Calculated properties

## Al3BaErN4O3Si (P6_3mc, hexagonal)
r2SCANh results
E_form: -2.38 eV atom⁻¹

## Heusler AlCu2Sc
r2SCAN results
mass per unit volume: 5.66 g/cm3
ΔE vs. competing phases: -17 meV/atom
cohesive energy: 4.29 eV atom⁻¹
density of states at the Fermi level: 0.37 per eV per atom

## thortveitite (Sc2Si2O7) (C2/m), gap: HSE06, wavelength: 589, thickness: 500
r2SCAN with independent particles and HSE06's gap, at long wavelengths results
independent-particle refractive index in the long-wavelength limit: 1.76
Δn(ω→0) in the IPA: 0.058
lab value: refractive index 1.793 (thortveitite, single crystal, at 589 nm, middle principal value)

## erbium orthoaluminate (Pnma, orthorhombic)
r2SCAN results
remark: 4f moments left out
net magnetization: 0.00 μ_B/atom

## R-phase BFO
r2SCAN+U results
modulus of rigidity (G): 45.1 GPa
E-modulus: 119 GPa

## strontium digermanide (I4_1/amd, tetragonal)
r2SCAN results
mass per unit volume: 5.07 g/cm3
ΔE vs. competing phases: 39 meV/atom
cohesive energy: 3.72 eV atom⁻¹
density of states at the Fermi level: 0.36 per eV per atom

## CaN3Ti2 (P-3m1, trigonal)
r2SCAN with the coupling to phonons results
electronic heat capacity coefficient γel (r2SCAN functional): 7.01 mJ/(mol K²)

## Na2CuP (Cmcm)
r2SCAN+rVV10 results
B0: 39 GPa

## Rh5TaTi6 (P4/mmm, tetragonal)
r2SCAN results
E_form: -0.67 eV atom⁻¹

## BaCu (P63/mmc)
linear response in r2SCAN results
r2SCAN electron-phonon coupling strength: 0.18

## trirutile O6Ta2V
r2SCAN+U results
B0: 206 GPa

## AgK2P (Cmcm, orthorhombic)
r2SCAN results
E_form: -0.45 eV atom⁻¹

## B2GeNi5O10 (Pmc2_1, orthorhombic)
r2SCAN+U results
highest Γ-point phonon frequency without LO–TO splitting: 1384 cm^-1
fraction of the total IR intensity in the strongest line: 17 %
IR intensity of the strongest mode: 2136 km/mol per formula unit
total IR intensity per unit volume: 75.54 km/mol per Å³
position of the strongest IR band: 1258 cm^-1

## Al2La3 (Imm2, orthorhombic)
r2SCAN results
net magnetization: 0.00 μ_B/atom

## Mg3Se2Te (Cc, monoclinic)
r2SCAN results
clamped-ion permittivity ε∞ computed with the r2SCAN functional: 4.54

## Li4MgAu (P6/mmm)
phonons alone in r2SCAN, at 300 K results
mean free path of conduction electrons at 300 K with the r2SCAN meta-GGA: 7.1 nm

## Al5Se8 (F-43m)
PBEsol results
calculated E_gap: 0.00 eV

## scheelite-type BaMoO4 (I41/a)
r2SCAN results
mass per unit volume: 4.91 g/cm3
ΔE vs. competing phases: -116 meV/atom
cohesive energy: 5.93 eV atom⁻¹
lab value: density 4.975 g/cm³ (scheelite)

## C15b CaMgNi4
r2SCAN results
B0: 117 GPa

## D019 GeMn3 (20-21) surface
r2SCAN results
work function φ: 4.20 eV

## Ga2BiAs (P-4m2)
r2SCAN+rVV10 results
B0: 57 GPa

## GeSi3 (P-4m2, tetragonal)
r2SCAN results
phononic thermal conductivity κph parallel to the crystallographic a axis at 300 K from the BTE at the r2SCAN level: 92.34 W/(m K)
lattice contribution to the thermal conductivity along b at 300 K (Boltzmann transport, r2SCAN meta-GGA): 92.34 W/(m K)
κL along c at 300 K (r2SCAN-BTE): 70.31 W/(m K)
mean free path above which phonons carry half of the heat at 300 K (Boltzmann transport, r²SCAN): 1214.2 nm
average LTC at 300 K excluding isotope scattering, from r2SCAN Boltzmann transport calculations: 95.32 W/(m K)
four-phonon scattering rate of heat-carrying phonons normalized to their total rate at 300 K (Boltzmann equation, r2SCAN functional): 6.0 %
lab value: Si0.75Ge0.25 (alloy, amorphous): thermal conductivity 0.76 W/(m K) (298 K, sputtered film, out-of-plane)

## ClLaO4W (Pnma, orthorhombic)
r2SCAN results
B0: 76 GPa

## O5TeZn2 (C2/c, monoclinic)
HSE06 results
calculated smallest direct gap: 3.36 eV
calculated Eg^SOC: 3.20 eV
mass per unit volume: 6.26 g/cm3
ΔE vs. competing phases: 22 meV/atom